Simulation summary

CuCo3Mo3 in R3m by EAM (force field) (remark: without LO-TO splitting) => top zone-centre optical mode 263 cm^-1
AlPt7 in Fm-3m by GGA-PBEsol (remark: without LO-TO splitting) => top zone-centre optical mode 213 cm^-1
C10H12N2 in P-1 by rVV10 (remark: without LO-TO splitting) => top zone-centre optical mode 3185 cm^-1
ZnAsP in P3m1 by GGA-PBEsol (remark: without LO-TO splitting) => top zone-centre optical mode 289 cm^-1
Sr2Cd2As3 in C2/m by SevenNet-l3i5 (machine-learned potential) (remark: without LO-TO splitting) => top zone-centre optical mode 203 cm^-1
Al2Co3Nb in P4/mmm by SevenNet-0 (machine-learned potential) (remark: without LO-TO splitting) => top zone-centre optical mode 346 cm^-1
Hf4Ni3 in P6/mmm by MACE-MPA-0 (machine-learned potential) (remark: without LO-TO splitting) => top zone-centre optical mode 210 cm^-1
Cu2Pd3 in R-3m by SevenNet-l3i5 (machine-learned potential) (remark: without LO-TO splitting) => top zone-centre optical mode 221 cm^-1
PuIn2 in Fd-3m by MACE-MPA-0 (machine-learned potential) (remark: without LO-TO splitting) => top zone-centre optical mode 210 cm^-1
HfTaAl in P63/mmc by PET-OMAD-S (machine-learned potential) (remark: without LO-TO splitting) => top zone-centre optical mode 324 cm^-1
C32H30O8S2 in P-1, external pressure of 2 GPa by rVV10 (remark: without LO-TO splitting) => top zone-centre optical mode 3157 cm^-1
HfIrSi in Pnma by MACE-MPA-0 (machine-learned potential) (remark: without LO-TO splitting) => top zone-centre optical mode 359 cm^-1
BaNbO3 in P63/mmc by SevenNet-l3i5 (machine-learned potential) (remark: without LO-TO splitting) => top zone-centre optical mode 608 cm^-1
TaHfSi2C4 in P3m1 by PET-OMat-S (machine-learned potential) (remark: without LO-TO splitting) => top zone-centre optical mode 772 cm^-1
GaMnSm in P4/nmm by MACE-MPA-0 (machine-learned potential) (remark: without LO-TO splitting) => top zone-centre optical mode 180 cm^-1
dipotassium monoxide (K2O), 2D sheet, in the Tl2O lattice by WC (remark: without LO-TO splitting) => top zone-centre optical mode 408 cm^-1
ordered Sn0.75Si0.25O2 in C222 by SevenNet-l3i5+D3(BJ) (machine-learned potential) (remark: without LO-TO splitting) => top zone-centre optical mode 834 cm^-1
PtZrSr2O6 in I4/m by SevenNet-l3i5+D3(BJ) (machine-learned potential) (remark: without LO-TO splitting) => top zone-centre optical mode 810 cm^-1
Cd2Pb3S3Te2 in R3m by PET-MAD-S 1.6 (machine-learned potential) (remark: without LO-TO splitting) => top zone-centre optical mode 233 cm^-1
Co6Mn3CrNb2 in C2/m by PET-OMat-S (machine-learned potential) (remark: without LO-TO splitting) => top zone-centre optical mode 273 cm^-1
Ti4Si2CN in P-3m1 by HSE12s (remark: without LO-TO splitting) => top zone-centre optical mode 681 cm^-1
Sr2CoNbO6 in Fm-3m by vdW-DF3-opt2 (remark: without LO-TO splitting) => top zone-centre optical mode 816 cm^-1
HgBeSiSe4 in I-4 by PET-OMAD-S (machine-learned potential) (remark: without LO-TO splitting) => top zone-centre optical mode 485 cm^-1
CSi7 in P-4m2 by r²SCAN (remark: without LO-TO splitting) => top zone-centre optical mode 590 cm^-1